{"formula": "V3B7", "sg": "No. 12", "case": "partner: Ru(0001), face: (0 0 1)", "xc": "a learned potential, on a structure that it relaxed and DFT didn't", "W_ad on Ru(0001) (MLIP energies and geometry, not DFT-relaxed) [J m⁻²]": 5.19}